DFT results

| Compound | Space group | Case | Method | Remark | Surface formation energy [J/m^2] |
|---|---|---|---|---|---|
| Mn-Al compound MnAl5 | R-3c | (10-14) face | DFT-r2SCAN | - | 1.1 |
| Mg-Ni-Ga compound Mg3Ni2Ga | Fd-3m | (100) face, non-spin-polarized | DFT-r2SCAN | - | 1.4 |
| rubidium yttrium fluoride (Rb3YF6) | I4/mmm | (110) face | DFT-r2SCAN | perhaps lowered by a distortion | 0.1 |
| Ti-V-W compound TiV4W | F-43m | (331) face | DFT-r2SCAN | - | 2.9 |
| K2PtAs2 | Cmcm | (010) surface | DFT-r2SCAN | - | 0.3 |
| copper antimonide (CuSb) | P6_3/mmc | (10-10) face | DFT-PBEsol | - | 0.6 |
| Ru4Ir3 | R-3m | (0001) surface | DFT-r2SCAN | - | 2.6 |
| Gd-Mg-Ga compound GdMgGa | P-62m | (21-31) face | DFT-r2SCAN | - | 1.2 |
| SrGeTeO6 | P312 | (10-12) surface | r2SCAN+rVV10 | may be polar | 1.2 |
| K3SbSeS3(100) slab | Cmc2_1 | - | DFT-r2SCAN | - | 0.3 |
| MgSbF5 | P21/c | (10-2) surface | r2SCAN+rVV10 | - | 0.4 |
| yttrium silver tin antimonide (YAgSnSb) | P4/nmm | (001) face | DFT-r2SCAN | - | 0.9 |
| Ta2N (ditantalum nitride) | P-31m | (11-22) face | r2SCAN+rVV10 | - | 3.4 |
| calcium palladium oxide (Ca4PdO6) | R-3c | (12-32) face | DFT-r2SCAN | - | 1.3 |
| InSb3Se6(0001) slab | R3m | - | r2SCAN+rVV10 | - | 0.2 |
| silver cadmium indium sulfide (AgCdInS3) | I-42d | (105) face | r2SCAN+rVV10 | - | 0.6 |
| Nb5Cu | P4/mmm | (110) surface | DFT-r2SCAN | - | 2.3 |
| KClO4 | Pnma | (110) surface | DFT-r2SCAN | - | 0.2 |
| SrMg4Ag | Cmcm | (100) surface | DFT-r2SCAN | - | 0.7 |
| lanthanum tantalum silicide (LaTaSi3) | P6_3/mmc | (30-31) face | DFT-r2SCAN | - | 1.6 |
| Sc-Pt-Zn compound ScPtZn2 | Pmmn | (102) face | DFT-r2SCAN | perhaps lowered by a distortion | 1.4 |
| praseodymium gold antimonide (PrAuSb2) | P4/nmm | (112) face | r2SCAN+rVV10 | - | 0.9 |
| Li-Ba-Cu compound LiBa2Cu | P6_3/mmc | (0001) face | r2SCAN+rVV10 | - | 0.3 |
| lanthanum iridium germanide (LaIr2Ge2) | P4/nmm | (102) face | r2SCAN+rVV10 | - | 1.7 |
| Sc2Ir5SiB2(201) slab | P4/mbm | - | DFT-r2SCAN | - | 2.1 |
| yttrium zirconium nitride (YZr2N3) | P-3m1 | (01-13) face | DFT (LDA) | - | 2.0 |
| KSb2Se4(001) slab | P-1 | - | r2SCAN+rVV10 | - | 0.3 |
| NiSiO3 | C2/c | (110) surface | DFT-r2SCAN | - | 1.0 |
| scandium germanide (ScGe3) | Cmcm | (010) face | r2SCAN+rVV10 | - | 1.3 |
| LiSr3TaO6 | R-3c | (10-11) surface | DFT-r2SCAN | may be polar | 1.1 |
| SnNb(PO4)3(11-23) slab | R3c | - | DFT-r2SCAN | may be polar | 1.4 |
| CaAl2As2O7(0001) slab | R32 | - | DFT-r2SCAN | - | 0.8 |